{"compound": "rhombohedral copper hydrogen phosphate (CuHPO4)", "space_group": "R-3", "system": "(10-11) facet, CuHO2 termination above O and O", "method": "r2SCAN", "O surface-atom displacement along the outward normal, referenced to the slab center [angstrom]": -0.02, "H surface-atom displacement along the outward normal, referenced to the slab center [angstrom]": 0.07, "Cu surface-atom displacement along the outward normal, referenced to the slab center [angstrom]": -0.62}
{"compound": "tetragonal CoZr2H5", "space_group": "P4/ncc", "system": "(2 1 1) facet, H termination above H and H", "method": "r2SCAN", "H surface-atom displacement along the outward normal, referenced to the slab center [angstrom]": 0.03}
{"compound": "tetragonal FeNb4Si", "space_group": "P4/mcc", "system": "(0 0 1) facet, a half layer of FeSi termination above 4 Nb", "method": "r2SCAN", "Fe surface-atom displacement along the outward normal, referenced to the slab center [angstrom]": 0.08, "Si surface-atom displacement along the outward normal, referenced to the slab center [angstrom]": -0.12}
{"compound": "rhombohedral Al6Ge5", "space_group": "R-3c", "system": "(10-11) facet, Al termination above Al and Ge", "method": "r2SCAN", "Al surface-atom displacement along the outward normal, referenced to the slab center [angstrom]": -0.64}
{"compound": "thiospinel Sc2FeS4", "system": "(1 1 0) facet, a half layer of ScS2 termination above FeScS2", "method": "r2SCAN", "S surface-atom displacement along the outward normal, referenced to the slab center [angstrom]": -0.06, "Sc surface-atom displacement along the outward normal, referenced to the slab center [angstrom]": -0.54}
{"compound": "monoclinic NbBaF7", "space_group": "P21/m", "system": "(0 0 1) facet, F termination above F", "method": "r2SCAN", "F surface-atom displacement along the outward normal, referenced to the slab center [angstrom]": -0.17}
{"compound": "cubic PdBiTe", "space_group": "P213", "system": "(1 1 0) facet, a half layer of Te termination above BiPd2Te", "method": "r2SCAN+rVV10", "Te surface-atom displacement along the outward normal, referenced to the slab center [angstrom]": -0.09}
{"compound": "monoclinic PtLaSr2O6", "space_group": "P21/c", "system": "(0 1 0) facet, O termination above O and Sr", "method": "r2SCAN", "O surface-atom displacement along the outward normal, referenced to the slab center [angstrom]": -0.48}